At the r2SCAN meta-GGA level, monoclinic MgSiBP$_{3}$ [Cc, No. 9] shows a bulk modulus of 101 GPa. At the r2SCAN meta-GGA level, LiHf2S4 [Fd-3m] shows a theoretical electronic band gap of 0.00 eV. According to r2SCAN meta-GGA, trigonal Mn$_{2}$Ru$_{4}$N [P$\bar{3}$m1, No. 164] has a V/N of 12.2 Å³/atom. According to linear response in r²SCAN, Ti3Al2O [P4132] has a dimensionless e-ph coupling constant of 0.33. At the r²SCAN+rVV10 level, orthorhombic Rb$_{2}$Se$_{5}$ [P2$_{1}$2$_{1}$2$_{1}$, No. 19] shows a net magnetic moment μ of 0.00 Bohr magnetons per atom. According to DFT (PBEsol), the (110) surface of Mo3Ir [Pm-3n] has a surface energy per unit area of 3.23 J/m2. According to r2SCAN meta-GGA, monoclinic HfP$_{2}$O$_{6}$ [P2$_{1}$, No. 4] has a formation energy of -2.75 eV/atom. At the B3LYP, of the electrons alone, at long wavelengths level, cubic In$_{3}$TaSe$_{4}$ [I$\bar{4}$3m, No. 217] shows a birefringence Δn of 0.000 and a refraction index of 2.592. At the DD-RSH-CAM with spin-orbit coupling level, Mg3ZnS4 [P-43m] shows a theoretical difference between the lowest direct and fundamental band gaps (E$_{dir}$ − E$_{g}$) in DD-RSH-CAM of 0.00 eV. According to r²SCAN+U, CuNiF6 [P-1] has a largest atomic magnetic moment of 1.19 Bohr magnetons, a net magnetization of 0.14 T and an E(lowest non-FM order) − E(FM) of -68 meV per magnetic atom. At the HSE06 hybrid DFT level, CuAu-type CuGaSe$_{2}$ shows a theoretical electronic band gap of 0.95 eV. As measured, CuGaSe2 (I-42d) has a band gap of 1.68 eV (bulk). At the r2SCAN meta-GGA level, cubic CaCu$_{3}$Co$_{4}$O$_{12}$ [Im$\bar{3}$, No. 204] (remark: the magnetic order is undecided) shows a largest atomic magnetic moment of 0.16 Bohr magnetons, a net magnetization of 0.07 T and an absolute DOS spin polarization at E$_{F}$ of 97 %.